Simulation summary

According to r2SCAN, magnesium sulfide in P63/mmc has an electronic permittivity by r2SCAN of 4.05. Measurements on MgS (rock-salt, Fm-3m) find an electronic permittivity of 5.11.

At the r2SCAN level, Ge4PbTe5 in R3m shows an electronic permittivity by r2SCAN of 34.97.